DFT results

formula; symmetry; method; largest site-resolved magnetic moment [μB]; saturation magnetisation μ_0M_s [T]; modulus of the electron spin polarization P(E_F) [%]; energetic preference for ferromagnetism over the lowest-lying alternative ordering [meV per magnetic atom]
G-phase Zr6Co16Ge7; -; r²SCAN; 1.37; 0.00; 0.00; -43
CoNi4Be; P4/mmm; r²SCAN; 2.01; 0.00; 0.00; -5